Computed values

amorphous In-Ga-Zn oxide (In:Ga:Zn = 5:1:3), In atom (neighbours O at 2.12, 2.19, 2.21, 2.26 and 2.26 Å; nearest metal In at 3.11 Å; 2.02 Å from the defect) with the most spin in its sphere at an O vacancy (charge +1; the missing O was bonded to 4 In; nearest metals In at 2.0 Å, In at 2.0 Å, In at 2.3 Å, In at 3.6 Å and In at 3.7 Å) | LAK on r2SCAN geometries (remark: not checked against measurements; a learned potential made the glass; it may ionize in a larger cell; the isotropic part lacks core polarization; this form is never the stable one in HSE06) | isotropic ¹¹⁵In hyperfine coupling: 1383 MHz | principal ¹¹⁵In hyperfine value (smallest in size): 1334 MHz | principal ¹¹⁵In hyperfine value (middle in size): 1336 MHz | principal ¹¹⁵In hyperfine value (largest in size): 1479 MHz
ZnO (P6$_3$mc), I replacing O at the I$_2$ fault, (0001) plane,, net charge +1 e | DFT (r2SCAN) (remark: not checked against measurements) | segregation energy (on the site nearest the fault plane, negative if bound, from the side of the polar fault on which the guest's energy is lower): -0.061 eV
amorphous 1:1:4 indium-gallium-zinc oxide, O atom (bonded to 4 Zn at 1.86 to 2.36 Å), defect-free, melt-quenched sample 2 | HSE06 on r2SCAN geometries (remark: such values missed their lab check; a learned potential made the glass) | quadrupole coupling C_Q of ¹⁷O: -2.45 MHz
otherwise H-covered AlN(0001)-2×2 with N adatoms, reaction NH2* + H* → NH3(g) (recombinative desorption) at an adatom and the nearest rest atom (N-H and Al-NH2), slab area 1.00 nm² per cell | HSE06-D3(BJ)//r2SCAN+rVV10 (remark: not checked against measurements) | reaction energy (to the separated products): 3.71 eV | reaction energy (to the adsorbed products, before desorption): 1.90 eV | desorption energy of the gaseous product: 1.81 eV
gaseous GeO, name: germanium monoxide | ωB97M-V//ωB97X-D3(BJ) | vertical ionization energy: 11.07 eV
clean (111) surface of copper, full inhibitor layer of pinacolborane (bound by HBpin → BC6H12O2* + ½ H2), surface cell area 1.48 nm², 2.7 molecules nm⁻² | r2SCAN+rVV10 (remark: this method missed its lab check on layers' densities and losses) | mean reaction energy per molecule: -0.52 eV | reaction energy of putting back the most weakly held molecule: -0.54 eV
(001)-(2×1) surface of Si$_{0.25}$Ge$_{0.75}$, hydrogen-terminated away from the reaction site, reaction SiHCl3(g) → SiHCl2* + Cl* (dissociative adsorption) at the two atoms of one dimer (bare Si and bare Si), periodic surface cell, 2.51 nm² | r2SCAN+rVV10 (remark: one random arrangement of the alloy) | Si-Si distance at the transition state (a bond that the reaction forms): 3.10 Å | Cl-Si distance at the transition state (a bond that the reaction forms): 2.43 Å | Si-Cl distance at the transition state (a bond that the reaction breaks): 2.16 Å | lower bound on the transition state's imaginary frequency: 102 cm-1
substitutional N on the O site in amorphous In-Zn-O (In:Zn = 1:1), O site originally coordinated by three Zn (1.93, 1.95, 2.18 Å) and one In (2.05 Å) | HISS (remark: a learned potential made the glass; not checked against measurements, and a related check on crystals missed; one site in one model) | transition level below conduction band (+1/-1): 0.67 eV | transition level above valence band (+1/-1): 2.22 eV
amorphous In-Ga-Zn oxide (In:Ga:Zn = 5:1:6), O atom (bonded to 2 In and 2 Zn at 2.06 to 2.28 Å), defect-free, quenched sample 3 | r2SCAN with semicore states (remark: such values missed their lab check; a learned potential made the glass) | quadrupole coupling C_Q of ¹⁷O: -2.45 MHz
wurtzite AlN alloyed with Sc at 12.5% of the cation sites, no applied stress, one SQS realization with cell contents Al$_{42}$Sc$_6$N$_{48}$ | r2SCAN+rVV10 | mean Bader charge of Al: 2.50 e | mean Bader charge of Sc: 1.88 e | mean Bader charge of N: -2.42 e
YTe$_2$ (P4/nmm), at the r2SCAN equilibrium geometry | DFT (r2SCAN) (remark: without dispersion, so weakly bound layers or chains may lie too far apart) | product ρλ of resistivity and mean free path (constant mean free path, along a): 18.4 ×10⁻¹⁶ Ω m² | product ρλ of resistivity and mean free path (constant mean free path, along c): 8060 ×10⁻¹⁶ Ω m² | product ρλ of resistivity and mean free path (constant mean free path, from the conductivity's mean over directions): 27.6 ×10⁻¹⁶ Ω m²
non-crystalline In-Zn oxide of metal composition In:Zn = 2:1, O atom (neighbours In at 2.07 Å (which has 5 O), In at 2.07 Å (4 O), In at 2.25 Å (5 O); 2.17 Å from the defect) at an O vacancy holding one H (charge 0; as H on metal; the missing O was bonded to 4 In; nearest metals In at 2.0 Å, In at 2.2 Å, In at 2.2 Å, In at 2.7 Å and Zn at 3.6 Å) | DFT (r2SCAN) (remark: a learned potential made the glass; it may ionize in a larger cell; this form is never the stable one in HSE06) | net s spin on the atom (in its PAW sphere): 0.007 electrons | net p spin on the atom (in its PAW sphere): 0.072 electrons